ωB97X-D3(BJ) predicts that the transition state for gas-phase ligand exchange between RhCl(CO)2 and Si2H6 to give RhH(CO)2 and SiH3SiH2Cl (singlet pathway, elementary step 2 of 2) has a separation of the silicon and chlorine atoms between which the reaction forms a bond of 2.25 Å and a Mayer bond order of the Si–Cl bond formed in the reaction of 0.74.
ωB97X-D3(BJ) predicts that gaseous SiCl2I2⁺ (doublet, cation of: dichlorodiiodosilane) has a Si–Cl distance (center to ligand) of 1.979 Å, a Si–I distance (center to ligand) of 2.431 Å, an angle subtended at Si by two Cl atoms of 115 degrees, a Cl–Si–I angle of 114 degrees and an angle subtended at Si by two I atoms of 82 degrees.